DFT results

According to LAK on r2SCAN geometries, a Zn atom (bonded to 4 O; 3.37 Å from the defect) at an O vacancy holding one H (charge +1; as H on metal; the missing O was bonded to 1 In, 1 Ga and 1 Zn; nearest metals Ga at 1.8 Å, In at 2.1 Å, Zn at 2.5 Å, Ga at 2.8 Å and Zn at 3.4 Å) in amorphous indium gallium zinc oxide with an atomic ratio of In:Ga:Zn = 1:2:1 (remark: such values missed their lab check; a learned potential made the glass) has a quadrupole coupling C_Q of ⁶⁷Zn of -22.1 MHz.